Calculated properties

r2SCAN on HSE06 geometries predicts that the point defect V(Al) in alpha-Al₂O₃ (charge 0, spin 3/2, about C3 symmetry, nucleus: Al with 6 O at 1.86 to 1.97 Å, 3.0 Å from the atom with the most spin, mean of 3 alike) (remark: the ground state is unsure) has a quadrupole coupling constant CQ(²⁷Al) of 1.32 MHz and a Voronoi atomic spin population ρ of -0.002 electrons.
DD-PBE0 on HSE06 geometries gives the point defect B(Al) in AlN (charge +1, spin 1/2, about Cs symmetry, nucleus: Al with 4 N at 1.87 to 1.90 Å, 1.9 Å from the atom with the most spin) a quadrupole coupling constant CQ(²⁷Al) of 5.46 MHz and a Voronoi atomic spin population ρ of 0.002 electrons.